Simulation summary

Q: What does AM05 give for Ga2Al4P3Sb3 [P-4m2, #115] (P-4m2 chemical order, 44% hetero-pairs)?
A: The total energy with respect to the P-4m2 configuration with 22% unlike-atom pairs is 0.915 meV atom⁻¹.